DFT results

Compound; Space group; System; Theory; out-of-plane strain ε_⊥ for the (0001) orientation [%]
Pb4SnSe2Te3; R3m; -3% biaxial strain in the (0001) plane; DFT-r2SCAN; 3.100
Sc₃In₂Al₂N₇; R3̄m, no. 166; +2% (0001) biaxial strain; DFT-HSE06; -0.790
Zr₃SeTe₅; P3m1, no. 156; -0.8% (0001) biaxial strain; r2SCAN+D3(BJ); 0.377
GaAl3BAs5; R3m; +0.75% biaxial strain in the (0001) plane; DFT-HSE06; -0.334
SrZnCdF6; P312; +1% biaxial strain in the (0001) plane; DFT-r2SCAN; -1.633
WSTe; P3̄m1, no. 164; +2.4% (0001) biaxial strain; r2SCAN+D3(BJ); -0.971
ordered In₀.₅Al₀.₅P₀.₅As₀.₅; R3m, no. 160; -1% (0001) biaxial strain; DFT-r2SCAN; 0.541
CaMg5P4; P-3m1; +1.6% biaxial strain in the (0001) plane; DFT-r2SCAN; -0.878
ordered In₀.₅Ga₀.₅P₀.₅As₀.₅; R3m, no. 160; -3% (0001) biaxial strain; DFT-HSE06; 1.560
ordered PbSnSe₀.₅Te₁.₅; R3m, no. 160; -1% (0001) biaxial strain; DFT-HSE06; 1.235
HgGeS; P3m1, no. 156; +2.4% (0001) biaxial strain; r2SCAN+rVV10; -2.809
CrGa₂S₄; P3̄m1, no. 164; -0.75% (0001) biaxial strain; r2SCAN+rVV10; 0.460